When Al3PAs2 [P3m1] is calculated with hybrid DFT (HSE06), the formation energy is -0.7 eV/atom. When calcium hexafluorotitanate [Fm3̄m] is calculated with vdW-DF-cx, the formation energy is -3.8 eV/atom. When AgO₅Se₂ [C2/c] is calculated with SevenNet-0+D3(BJ) (machine-learned potential), the formation energy is -0.6 eV/atom. When CaMgHf2O6 [Imm2] is calculated with DFT (LDA) (remark: doubtful: it includes the strain energy of another functional's geometry), the formation energy is -3.6 eV/atom. When AlIr₃Ti₂ [P4/mmm] is calculated with AM05, the formation energy is -0.9 eV/atom. We ran DFT (r2SCAN) on CdS₂Se₂Zn₃ [Amm2] and found that its formation energy is -0.9 eV/atom. When Hf₄N [Cmmm] is calculated with DFT (PBEsol), the formation energy is -0.8 eV/atom. We ran DFT (r2SCAN) on Zn3Al [P63/mmc] and found that its formation energy is 0.1 eV/atom. When N₃Nb₂Ta [Amm2] is calculated with BLYP (remark: doubtful: it includes the strain energy of another functional's geometry), the formation energy is -1.2 eV/atom. When HgSe₂Te₂Zn₃ [P3m1] is calculated with r²SCAN+rVV10 (remark: doubtful: it includes the strain energy of another functional's geometry), the formation energy is -0.5 eV/atom. When AlGa₅N₃P₃ [Cm] is calculated with rVV10, the formation energy is -0.3 eV/atom. When At₂BaCdH₂O₂ [Cm] is calculated with hybrid DFT (HSE06), the formation energy is -1.5 eV/atom. When Nb3MoRu2 [P4/mmm] is calculated with SCAN, the formation energy is -0.2 eV/atom. When CsLi₂RbSe₂ [P4mm] is calculated with SG4, the formation energy is -1.1 eV/atom. When BCaGe₂Ru₂ [P4/mmm] is calculated with SOGGA, the formation energy is -0.5 eV/atom. When HfS₂Se₂Sn [Imm2] is calculated with DFT (PBEsol), the formation energy is -0.9 eV/atom. When Cd₂MgTe₅Zn₂ [I4̄m2] is calculated with DFT (r2SCAN), the formation energy is -0.7 eV/atom. When Al₄RhSi₂Sr [P4/mmm] is calculated with mBEEF, the formation energy is -0.6 eV/atom. We ran MACE-MPA-0 (machine-learned potential) on NaSSeY [Cmmm] and found that its formation energy is -1.7 eV/atom. When HfZrSiP [R3m] is calculated with PET-OMat-S (machine-learned potential), the formation energy is -0.9 eV/atom. When AsO₈Sc₂Ta [Cmmm] is calculated with DFT (PBEsol), the formation energy is -2.7 eV/atom. When LiNO2 [Imm2] is calculated with hybrid DFT (HSE06), the formation energy is -0.9 eV/atom. Experiment gives LiNO2 (phase not stated) a formation enthalpy of -372.4 kJ/mol (298 K). When AgGeInSTe₃ [P1] is calculated with PET-OMat-S (machine-learned potential), the formation energy is -0.2 eV/atom. When Pb₄S₄SeSn [R3m] is calculated with DFT (r2SCAN), the formation energy is -0.6 eV/atom.